Simulation summary

| Formula | Symmetry | Functional | Result |
|---|---|---|---|
| NaAlAsH | P6_3mc, No. 186 | PBEsol+D3(BJ)-ATM | elastic constant C33 46.35 GPa; elastic constant C44 25.65 GPa; polycrystalline Poisson's ratio ν (Hill average) 0.217; vL (polycrystal) 5.160 km s⁻¹; aggregate shear-wave velocity VS 3.103 km s⁻¹; θD^el 393.1 K |
| Na3PS3 | R3m, No. 160 | DFT-PBEsol | elastic constant C33 63.43 GPa; elastic constant C44 6.25 GPa; polycrystalline Poisson's ratio ν (Hill average) 0.335; vL (polycrystal) 3.985 km s⁻¹; aggregate shear-wave velocity VS 1.985 km s⁻¹; θD^el 238.8 K |
| BaRu2C2 | I4/mmm, No. 139 | DFT-HSE06 | elastic constant C33 146.6 GPa; elastic constant C44 23.11 GPa; polycrystalline Poisson's ratio ν (Hill average) 0.277; vL (polycrystal) 5.140 km s⁻¹; aggregate shear-wave velocity VS 2.854 km s⁻¹; θD^el 373.5 K |
| TaWMo2S8 | P3m1, No. 156 | rVV10 | elastic constant C33 58.51 GPa; elastic constant C44 11.65 GPa; polycrystalline Poisson's ratio ν (Hill average) 0.258 |